Computed values

* Gd₂CuO₄ (gadolinium copper oxide) (space group P2₁/c): PBE+U magnetic moment 0.00 μB per atom
* Pd2Cu2InGa (space group P-6m2): PBE density 9.644 g/cm³, mean distance to the nearest neighbour 2.577 Å, lattice constant a 4.329 Å, lattice constant c 5.564 Å, mean distance from the Pd site to its 14 nearest neighbours 2.849 Å
* ordered FeSe₀.₂₅Te₀.₇₅ (space group P4mm), uniaxial strain ε = -4.5% along [100]: r²SCAN+rVV10 calculated band gap 0.00 eV
* ordered Mg₀.₅Hg₀.₅Se₀.₇₅Te₀.₂₅ (space group Cm): PET-MAD-S 1.6 (machine-learned potential) bulk modulus 43 GPa
* Cd2SeTe (space group P3m1), on the lattice of Hg2SeTe: PBEsol mean distance to the nearest neighbour 2.700 Å, mean distance from the Cd site to its 4 nearest neighbours 2.747 Å
* ZrHfCN (space group P6̄m2), -1% equibiaxial strain in (0001): PBE density of states at the Fermi level 0.254 states/eV per atom, energy relative to the unstrained cell 4.665 meV/atom, mean in-plane stress, positive in tension -5.811 GPa
* Gd₂SeP (space group R3̄m): PBEsol mean Fermi velocity 4.196 10⁵ m/s, largest spin moment on one atom 6.766 μB
* Ru₃VTa₂Si₃ (space group Amm2): PBEsol magnetic moment 0.04 μB per atom
* Li3VGa2As3 (space group C2/c): PBE formation energy -0.34 eV per atom
* brannerite-type cadmium metavanadate (space group C2/m), +3% (010) biaxial strain, out-of-plane dimension fixed: revPBE electron effective mass 1.83 electron masses
* Ta3TiVC5 (space group I4mm), +2.25% uniaxial strain along [001], other dimensions held: MACE-MPA-0 (machine-learned potential) energy relative to the unstrained cell 10.56 meV/atom, uniaxial stress, positive in tension 13.54 GPa
* Mn₆Fe₃GeSi₂ (space group P3̄m1), -2.25% (0001) biaxial strain, out-of-plane dimension fixed: PBEsol density of states within about 0.4 eV of the Fermi level 0.935 states/eV per atom, spin polarisation near the Fermi level 6.87 %, largest spin moment on one atom 1.946 μB, mean in-plane stress, positive in tension -16.16 GPa
* CsF (caesium fluoride), two-dimensional crystal, using the TlF cell parameters: PBEsol ionization energy 4.23 eV
* ordered WS₁.₅Se₀.₅ (space group P3m1), +2.4% (0001) biaxial strain, out-of-plane dimension fixed: PBE0@PBE calculated band gap 1.69 eV
* ordered In₀.₆₂₅Al₀.₃₇₅N (space group P3m1): r²SCAN+rVV10 hole mass (harmonic mean over directions) 0.433 m_e
* SnPbBa₂O₆ (space group Fm3̄m): r²SCAN0 calculated smallest direct gap 2.021 eV
* Al₂NiRu (space group P4/mmm), uniaxial strain ε = -1.5% along [100]: r2SCAN density of states within about 0.2 eV of the Fermi level 0.333 states/eV per atom, mean Fermi velocity 5.535 10⁵ m/s
* Sc₃InO₆ (space group Cm): PBEsol hole mass (harmonic mean over directions) 2.728 m_e
* Na3SbSeS3 (space group R3m): r2SCAN lattice constant a 10.08 Å, lattice constant c 6.560 Å, density 3.159 g/cm³, mean distance to the nearest neighbour 2.577 Å, shortest distance from S to its first shell of neighbours 2.341 Å, longest distance from S to its first shell of neighbours 2.341 Å
* ZrAlPbLaO₆ (space group F4̄3m): r2SCAN formation energy -3.08 eV per atom
* Sn₂ZrBa₃O₉ (space group Cmmm), -2.25% equibiaxial strain in (001): SevenNet-0 (machine-learned potential) energy relative to the unstrained cell 14.56 meV/atom, mean in-plane stress, positive in tension -7.222 GPa
* chromium orthovanadate-III: PBE formation energy -2.20 eV per atom
* GeSc₂SeTe₃ (space group Imm2), uniaxial strain ε = +1.6% along [010]: PBEsol energy relative to the unstrained cell 2.508 meV/atom, uniaxial stress, positive in tension 2.000 GPa
* Hf₂AlKS₅O (space group Amm2): SevenNet-l3i5 (machine-learned potential) (remark: without LO-TO splitting) highest zone-center phonon 604 cm⁻¹
* InCdYO₄ (space group R3m), P = 7.5 GPa: PET-OMAD-S (machine-learned potential) volume 14.2 Å³ per atom
* InBa₂SbO₆ (space group P4/mmm): r2SCAN volume 14.5 Å³ per atom
* Co₂RhRu (space group Cmmm): PBEsol lattice constant a 5.170 Å, lattice constant b 7.096 Å, lattice constant c 2.576 Å, density 11.31 g/cm³, mean distance to the nearest neighbour 2.545 Å, shortest distance from Co to its first shell of neighbours 2.545 Å
* NiCo₂Fe₃ (space group P4/mmm), [100]–[001] shear strain: +5.4%: PBEsol density of states within about 0.2 eV of the Fermi level 1.047 states/eV per atom, spin polarisation near the Fermi level -74.21 %, largest spin moment on one atom 2.700 μB, energy relative to the unstrained cell 13.06 meV/atom, shear stress 7.036 GPa
* WGe (space group P-6m2): PBE volume 16.1 Å³ per atom
* Bi3Te2S (space group P-3m1), -0.8% biaxial strain in the (0001) plane: PBE+D3(BJ) volume 31.0 Å³ per atom
* Sn2SeTe (space group R-3m), on the lattice of Pb2SeTe: PET-OMat-S (machine-learned potential) bulk modulus 31 GPa
* NaLiNb2O6 (space group R3), -2% uniaxial strain along [0001]: PBEsol volume 11.2 Å³ per atom